Task: estimate the DFT-r2SCAN result for Cs2U3Po2O14 (P-1, No. 2).
Answer: calculated E_gap 2.28 eV

Task: estimate the r2SCAN+rVV10 result for Ba2LaAl2As4 (C2/m, No. 12).
Answer: NN Al–As separation 2.44 angstrom, NN La–As separation 3.04 angstrom and NN Ba–As separation 3.34 angstrom

Q: What does DFT-r2SCAN give for Y3IrSi3 (C2/m, No. 12)?
A: The unscreened Drude plasma energy is 2.17 eV, the minimum unscreened plasma energy over polarizations is 1.95 eV, the lowest plasmon energy is 16.18 eV, the solar absorptance αs (opaque) is 53 %, the daylight transmission at 10 nm thickness is 33 % and the width of the hyperbolic region is 0.00 eV.

Q: What does DFT-r2SCAN give for RuPdGaAl (Pmmm)?
A: The cell volume per atom is 13.7 A^3/atom.

Q: What does DFT-r2SCAN give for ZrCrP (I4/mmm, No. 139)?
A: The ΔEf is -0.98 eV/atom.

Q: What does DFT-r2SCAN give for Np2Zr2O5Se2 (I4/mmm, No. 139)?
A: The magnetization M is 0.73 μB per atom.

Q: What does r2SCAN+U give for CaV2O4 (P1)?
A: The Bader volume averaged over Ca sites is 12.6 Å³, the Bader volume averaged over V sites is 8.5 Å³ and the Bader volume averaged over O sites is 13.8 Å³.

Q: What does DFT-r2SCAN give for CaAl2SiO6 (C2, No. 5)?
A: The calculated minimum vertical gap between the valence and conduction bands is 5.54 eV.

Q: What does DFT-r2SCAN give for BaNbF6 (P-1, No. 2)?
A: The C24 is -3.5 GPa, the C25 is 6.5 GPa, the C26 is 2.1 GPa, the C34 is -5.3 GPa, the C35 is 5.0 GPa and the C36 is -6.0 GPa.

Task: estimate the r2SCAN shifted to the HSE06 gap result for Sr5ZrTi4O15 (P4/mmm, No. 123).
Answer: zero-frequency electronic refractive index 2.16, high-frequency dielectric constant 4.68, n(589 nm) 2.24, optical anisotropy Δn in the long-wavelength limit 0.012, optical anisotropy Δn (589 nm) 0.012 and Abbe's number 21

Task: estimate the DFT-r2SCAN result for Zn3As2O6 (P21/c).
Answer: energy offset between the first and second valence bands 0.00 eV

Q: What does DFT-HSE06 give for RbLiCoBr4 (P2_1/m, No. 11)?
A: The calculated minimum vertical gap between the valence and conduction bands is 3.91 eV.